DFT results

Mg2VO3 in No. 164
functional: r2SCAN+U
magnetization M: 0.00 μB per atom

Lu2Rh3Al9 in Cmcm
functional: r2SCAN
magnetization M: 0.00 μB per atom

Ba4FeNbO8 in P21/c
functional: r2SCAN+U
remark: the magnetic order is undecided
magnetization M: 0.18 μB per atom

ScHf4NbSi4 in No. 83
functional: r2SCAN
magnetization M: 0.07 μB per atom

FeSi-type RuGe
functional: HSE06
magnetization M: 0.00 μB per atom

Y2GaS in No. 63
functional: r2SCAN
magnetization M: 0.00 μB per atom

Ti2TlC in P63/mmc
functional: r2SCAN
magnetization M: 0.00 μB per atom

MAX-phase Ti2GeC
functional: r2SCAN
magnetization M: 0.00 μB per atom

Ca2Sc2FeAl3 in No. 123
functional: r2SCAN
magnetization M: 0.30 μB per atom

SrCo4B4 in No. 86
functional: r2SCAN
magnetization M: 0.22 μB per atom

RbInTe in No. 62
functional: r2SCAN
magnetization M: 0.00 μB per atom

pseudobrookite CoTi2O5
functional: HSE06
magnetization M: 0.00 μB per atom

La2OsB10 in No. 55
functional: r2SCAN
magnetization M: 0.00 μB per atom

Mn4Co8GaSi3 in No. 166
functional: r2SCAN
magnetization M: 1.19 μB per atom

CsSc(SeO4)2 in No. 147
functional: r2SCAN+rVV10
magnetization M: 0.00 μB per atom

MgNiSnO4 in No. 74
functional: r2SCAN
magnetization M: 0.00 μB per atom

SmMn7O12 in No. 204
functional: r2SCAN
remark: 4f moments left out
magnetization M: 1.40 μB per atom

MnGa4 in No. 58
functional: r2SCAN
magnetization M: 0.00 μB per atom

Cd2ZnTe2Se in P3m1
functional: r2SCAN+rVV10
magnetization M: 0.00 μB per atom

PbSiO4 in I-4
functional: r2SCAN
magnetization M: 0.00 μB per atom

NaCu3F7 in C2/c
functional: r2SCAN+U
magnetization M: 0.00 μB per atom

CaSeO4 in No. 62
functional: r2SCAN
magnetization M: 0.00 μB per atom

FeNbTe3 in No. 11
functional: r2SCAN+rVV10
magnetization M: 0.00 μB per atom

CaLaCr2O6 in No. 31
functional: r2SCAN+rVV10
magnetization M: 0.00 μB per atom